Compound  Symmetry  Theory  ρ_calc [g/cm^3]  Average nearest-neighbor distance [Å]  Cell parameter a [Å]  Unit cell dimension b [Å]  Lattice parameter c [Å]  β angle of the conventional unit cell [°]
SnGeCSi9  Cm  DFT-r2SCAN  3.230  2.240  16.67  3.787  7.637  103.4